CdPbO2 (space group P4mm, no. 99) by DFT-LDA (remark: doubtful) → CBM effective mass 0.77 m_e
SnSi4C5 (space group P3m1, no. 156) by DFT (PBEsol) → CBM effective mass 0.34 m_e
MgZnSe2 (space group P3m1) by DFT (PBEsol) → CBM effective mass 0.13 m_e
BiScO3 (space group Pnma, no. 62), +3% uniaxial strain along [100] by DFT (PBEsol) → CBM effective mass 0.54 m_e
Ca2ZrTiO6 (space group P4/mmm, no. 123), on the lattice of Sr2ZrTiO6 by DFT (PBEsol) (remark: doubtful) → CBM effective mass 0.68 m_e
Al5Cl9 (space group R-3c, no. 167), at 6 GPa by r2SCAN meta-GGA → CBM effective mass 0.45 m_e
pyrite-type MgTe2 (space group Pa-3, no. 205), +3% biaxial strain in the (111) plane by DFT-LDA (remark: doubtful) → CBM effective mass 0.44 m_e
GaIn2BN4 (space group Cm, no. 8), at 2 GPa by DFT (PBE) → CBM effective mass 0.10 m_e
Cu2GaAlSe4 (space group I-4), +3% uniaxial strain along [100] by DFT (PBEsol) → CBM effective mass 0.07 m_e
Y2In5N7 (space group R-3m, no. 166) by WC → CBM effective mass 0.12 m_e
ScGe2SbTe5 (space group P3m1, no. 156) by rev-vdW-DF2 → CBM effective mass 0.38 m_e
Bi6SSe4Te4, two-dimensional crystal by r2SCAN meta-GGA → CBM effective mass 0.12 m_e
ZrSnGe4Si2O16 (space group Cm, no. 8), -0.8% uniaxial strain along [001] by r2SCAN meta-GGA → CBM effective mass 0.35 m_e
Al2BN3 (space group P3m1, no. 156), at 8 GPa by vdW-DF-cx (remark: doubtful) → CBM effective mass 0.56 m_e
K2SnGeCl6 (space group Pm), +0.75% biaxial strain in the (100) plane by LAK → CBM effective mass 2.34 m_e
Ba2SrTi3O9 (space group Cm, no. 8) by PBE+U (remark: doubtful) → CBM effective mass 0.66 m_e
In3TeSeS (space group Cm, no. 8), +2% biaxial strain in the (100) plane, other dimensions held by PBE+D3(BJ) → CBM effective mass 0.10 m_e
TiSi5C6 (space group P3m1, no. 156) by DFT (PBE) → CBM effective mass 0.53 m_e
PbS (space group Cmcm), on the lattice of SnS by DFT-LDA → CBM effective mass 0.16 m_e [observed: unstrained PbS (Fm-3m): electron mass = 0.1 m_e]
WMo3Se2Te6 (space group P3m1, no. 156), -2.4% biaxial strain in the (0001) plane by rVV10 → CBM effective mass 0.71 m_e
Ca2Mg2OF6 (space group Pmmn) by PBE+D3(BJ) → CBM effective mass 0.51 m_e
Ba3ZnTa2O9 (space group P-3m1) by WC → CBM effective mass 0.78 m_e
fluorite TiO2 by DFT (PBEsol) → CBM effective mass 0.67 m_e [observed: TiO2 (anatase, I41/amd): electron mass = 1 m_e (single crystal)]
SnO2 (space group C2/c, no. 15) by DFT (PBE) → CBM effective mass 0.28 m_e [observed: SnO2 (rutile, P42/mnm): electron mass = 0.24 m_e]
InGaO3 II, -1% biaxial strain in the (0001) plane by DFT (PBE) → CBM effective mass 0.20 m_e
Cs2Ca2Cl5Br (space group Cmmm) by r2SCAN meta-GGA → CBM effective mass 0.70 m_e
InAlO3 (space group R3, no. 146) by DFT (PBEsol) → CBM effective mass 0.29 m_e
Na2H2OTe (space group Pm, no. 6) by DFT (PBEsol) → CBM effective mass 0.43 m_e
RbKH4N2 (space group Pm, no. 6), -1.5% uniaxial strain along [100] by DFT-LDA → CBM effective mass 0.39 m_e
Zn2InAl3O8 (space group R-3m, no. 166) by DFT (PBE) → CBM effective mass 0.31 m_e
MgCdSn2O6 (space group R3, no. 146) by r2SCAN meta-GGA → CBM effective mass 0.24 m_e
Y3Sc2Ga3N8 (space group Cm, no. 8) by r²SCAN+rVV10 → CBM effective mass 0.67 m_e